{"formula": "β-gallium oxide", "sg": "C2/m", "case": "Hf_Ga–Li_Ga, charge 0, spin 1/2, on the Ga site with 6 O at a mean 2.00 Å and the Ga site with 6 O at a mean 2.00 Å, about C1 symmetry, nucleus: Ga with 6 O at 1.93 to 2.06 Å, 2.06 Å from the atom with the most spin", "xc": "DFT-HSE06", "remark": "the isotropic part lacks core polarization", "principal ⁶⁹Ga hyperfine value (smallest in size) [MHz]": -43.7, "principal ⁶⁹Ga hyperfine value (middle in size) [MHz]": -44.2, "principal ⁶⁹Ga hyperfine value (largest in size) [MHz]": -45.3}
{"formula": "hexagonal gallium nitride", "case": "F_N–Li_Ga, charge +1, spin 1/2, about Cs symmetry, nucleus: Ga with 4 N at 1.94 to 1.95 Å, 4.39 Å from the atom with the most spin, mean of 2 alike", "xc": "DFT-HSE06", "remark": "the isotropic part lacks core polarization", "principal ⁶⁹Ga hyperfine value (smallest in size) [MHz]": -6.21, "principal ⁶⁹Ga hyperfine value (middle in size) [MHz]": -8.75, "principal ⁶⁹Ga hyperfine value (largest in size) [MHz]": -9.09}
{"formula": "zinc blende gallium arsenide", "sg": "F-43m", "case": "Ga_As–Ga_As, charge 0, spin 1, about Cs symmetry, nucleus: Ga with 4 Ga at 2.40 to 2.57 Å, part of the defect and with the most spin, mean of 2 alike", "xc": "DFT-HSE06", "remark": "the ground state is unsure; the isotropic part lacks core polarization", "principal ⁶⁹Ga hyperfine value (smallest in size) [MHz]": 34.6, "principal ⁶⁹Ga hyperfine value (middle in size) [MHz]": -86.0, "principal ⁶⁹Ga hyperfine value (largest in size) [MHz]": -86.6}
{"formula": "zinc blende gallium phosphide", "sg": "F-43m", "case": "Si_Ga–V_P, charge -1, spin 1/2, about C1 symmetry, nucleus: Ga with 4 P at 2.35 to 2.37 Å, 4.0 Å from the atom with the most spin", "xc": "DFT-HSE06", "remark": "a lower, rearranged state exists; the isotropic part lacks core polarization", "principal ⁶⁹Ga hyperfine value (smallest in size) [MHz]": 95.2, "principal ⁶⁹Ga hyperfine value (middle in size) [MHz]": 97.0, "principal ⁶⁹Ga hyperfine value (largest in size) [MHz]": 115}